GGA-PBE gives SiWO5 (No. 6) (remark: doubtful) a hole conductivity effective mass (directional harmonic mean) of 3.613 mₑ.
r²SCAN gives a two-dimensional structure of WAsBr (under an in-plane biaxial strain of +0.5%) a calculated electronic band gap of 0.9 eV.